First-principles data

| Crystal | Symmetry | Case | Theory | Remark | Result |
|---|---|---|---|---|---|
| cubic CoCr2Ge | F-43m | tin at the germanium position, 1 of 8 replaced | PBEsol | doubtful | a-axis lattice constant 5.733 Å; mean distance between the dopant and its 8 nearest neighbours 2.553 Å; volume change per atom 2.047 % |
| trigonal CuNi7Co6 | P3m1 | - | r2SCAN | - | a-axis lattice constant 2.467 Å; cell length c 28.31 Å |
| hexagonal CuCo4 | P-6m2 | silver at the copper position, x_Ag = 12.5% | PBEsol | - | a-axis lattice constant 2.472 Å; cell length c 20.23 Å; mean distance between the dopant and its 12 nearest neighbours 2.540 Å; volume change per atom 1.363 % |
| tetragonal AlFe2Mn | I4/mmm | tungsten at the iron position, 1 of 16 replaced | PBEsol | - | a-axis lattice constant 3.989 Å; cell length c 5.628 Å; mean distance between the dopant and its 8 nearest neighbours 2.506 Å; volume change per atom 2.249 % |